Simulation summary

Within r2SCAN, Cs2RbKCl4 [P2/m] is found to have a mean atomic volume of 38.1 A^3/atom.
Within SevenNet-l3i5 (machine-learned potential), FeIrNi [No. 107] (remark: doubtful: it relaxed to a cell whose proportions differ from the given one's by over 8%) is found to have a formation energy per atom of 0.03 eV per atom.
Within HSE06, TiMo5IrAg [No. 25] is found to have a theoretical VBM–CBM gap of 0.00 eV.
Within PET-OMat-S (machine-learned potential), CoPt3Al4 [R3] (at 6 GPa) is found to have a mean atomic volume of 13.8 A^3/atom.